Computed values

With DFT-r2SCAN, we obtain for an unsupported nanowire of diameter 1.19 nm with its axis along [101̄0], made of WC (space group P6̄m2, hexagonal) (54 atoms/cell, cell formula W₂₇C₂₇, 300 K, I ∥ wire axis) (remark: not checked against measurements; magnetic here, unlike the bulk, perhaps spuriously; the k-mesh may miscount a channel) a G_ball of 2.30 G₀, a G_ballistic/A of 0.159 ×10¹⁵ S/m², a (G_bal/A)/(G_bal/A)_bulk of 0.603, an electrical conductivity normalized to the bulk value for the same constant relaxation time of 0.178 and a ratio of majority-spin to total ballistic conductance of 50 %. Calculations on a free-standing 1.35 nm diameter [100] nanowire of Cu (space group Fm-3m) (45 atoms per repeat, 300 K, current along the wire) with DFT-r2SCAN (remark: not checked against measurements) yield a ballistic conductance at E − E_F = -0.2 eV of 17.6 G₀, a ballistic conductance at E − E_F = -0.1 eV of 17.8 G₀, a ballistic conductance at E − E_F = +0.1 eV of 18.5 G₀ and a ballistic conductance at E − E_F = +0.2 eV of 14.4 G₀. Calculations on a free-standing 1.15 nm diameter [100] nanowire of RhSi (space group P213) (38 atoms per repeat, as Rh19Si19, 300 K, current along the wire) with PBEsol on rescaled r²SCAN geometries (remark: not checked against measurements) yield a ballistic conductance at E − E_F = -0.2 eV of 3.85 G₀, a ballistic conductance at E − E_F = -0.1 eV of 3.73 G₀, a ballistic conductance at E − E_F = +0.1 eV of 3.31 G₀ and a ballistic conductance at E − E_F = +0.2 eV of 3.87 G₀. Calculations on an unsupported nanowire of diameter 0.81 nm with its axis along [101̄0], made of MoP (space group P6̄m2, hexagonal) (20 atoms/cell, cell formula Mo₁₀P₁₀, 300 K, I ∥ wire axis) with RPBE on rescaled r²SCAN geometries (remark: not checked against measurements; partly reconstructed from the ideal cut) yield a ballistic conductance at E − E_F = -0.2 eV of 2.10 G₀, a ballistic conductance at E − E_F = -0.1 eV of 1.44 G₀, a ballistic conductance at E − E_F = +0.1 eV of 0.969 G₀ and a ballistic conductance at E − E_F = +0.2 eV of 1.56 G₀. Calculations on an unsupported nanowire of diameter 1.73 nm with its axis along [100], made of Al₃Sc (space group Pm3̄m, cubic) (56 atoms/cell, cell formula Al₄₂Sc₁₄, 300 K, I ∥ wire axis) with PBEsol on rescaled r²SCAN geometries (remark: not checked against measurements) yield a G_ball of 10.1 G₀, a G_ballistic/A of 0.338 ×10¹⁵ S/m², a (G_bal/A)/(G_bal/A)_bulk of 0.579 and an electrical conductivity normalized to the bulk value for the same constant relaxation time of 0.347. With PBEsol + non-self-consistent spin-orbit coupling on rescaled r²SCAN geometries, we obtain for an unsupported nanowire of diameter 0.47 nm with its axis along [010], made of IrSi (space group Pnma, orthorhombic) (4 atoms/cell, cell formula Ir₂Si₂, 300 K, I ∥ wire axis) (remark: not checked against measurements) a G_ball of 1.71 G₀, a G_ballistic/A of 0.767 ×10¹⁵ S/m², a (G_bal/A)/(G_bal/A)_bulk of 1.13 and an electrical conductivity normalized to the bulk value for the same constant relaxation time of 1.55. Calculations on an unsupported nanowire of diameter 0.96 nm with its axis along [111], made of RhAl (space group Pm3̄m, cubic) (28 atoms/cell, cell formula Al₁₄Rh₁₄, 300 K, I ∥ wire axis) with DFT-r2SCAN (remark: not checked against measurements) yield a G_ball of 5.05 G₀, a G_ballistic/A of 0.546 ×10¹⁵ S/m², a (G_bal/A)/(G_bal/A)_bulk of 1.30 and an electrical conductivity normalized to the bulk value for the same constant relaxation time of 0.400. Calculations on an unsupported nanowire of diameter 1.16 nm with its axis along [101̄0], made of Os (space group P6₃/mmc, hexagonal) (36 atoms/cell, 300 K, I ∥ wire axis) with DFT-r2SCAN (remark: not checked against measurements; magnetic here, unlike the bulk, perhaps spuriously; functionals differ widely on its moments) yield a G_ball of 7.20 G₀, a G_ballistic/A of 0.523 ×10¹⁵ S/m², a (G_bal/A)/(G_bal/A)_bulk of 0.466, an electrical conductivity normalized to the bulk value for the same constant relaxation time of 0.155 and a ratio of majority-spin to total ballistic conductance of 59 %. With DFT-PBEsol, we obtain for a free-standing 0.78 nm diameter [100] nanowire of CoAl (space group Pm-3m) (12 atoms per repeat, as Al6Co6, 300 K, current along the wire) (remark: not checked against measurements) a ballistic conductance at E − E_F = -0.2 eV of 7.83 G₀, a ballistic conductance at E − E_F = -0.1 eV of 7.90 G₀, a ballistic conductance at E − E_F = +0.1 eV of 6.17 G₀ and a ballistic conductance at E − E_F = +0.2 eV of 4.39 G₀. Calculations on a free-standing 0.96 nm diameter [100] nanowire of TiN (space group Fm-3m) (32 atoms per repeat, as Ti16N16, 300 K, current along the wire) with PBEsol on rescaled r²SCAN geometries (remark: not checked against measurements; its moments gain little, and may vanish with more k-points) yield a ballistic conductance at E − E_F = -0.2 eV of 8.58 G₀, a ballistic conductance at E − E_F = -0.1 eV of 10.1 G₀, a ballistic conductance at E − E_F = +0.1 eV of 10.4 G₀ and a ballistic conductance at E − E_F = +0.2 eV of 10.1 G₀. With PBEsol on rescaled r²SCAN geometries, we obtain for a free-standing 1.56 nm diameter [111] nanowire of IrAl (space group Pm-3m) (74 atoms per repeat, as Al37Ir37, 300 K, current along the wire) (remark: not checked against measurements; the k-mesh may miscount a channel) a ballistic conductance at E − E_F = -0.2 eV of 7.13 G₀, a ballistic conductance at E − E_F = -0.1 eV of 10.4 G₀, a ballistic conductance at E − E_F = +0.1 eV of 8.76 G₀ and a ballistic conductance at E − E_F = +0.2 eV of 8.05 G₀. Calculations on an unsupported nanowire of diameter 0.56 nm with its axis along [111], made of Ag (space group Fm3̄m, cubic) (10 atoms/cell, 300 K, I ∥ wire axis) with RPBE on rescaled r²SCAN geometries (remark: not checked against measurements; partly reconstructed from the ideal cut) yield a ballistic conductance at E − E_F = -0.2 eV of 3.00 G₀, a ballistic conductance at E − E_F = -0.1 eV of 3.00 G₀, a ballistic conductance at E − E_F = +0.1 eV of 2.99 G₀ and a ballistic conductance at E − E_F = +0.2 eV of 2.80 G₀.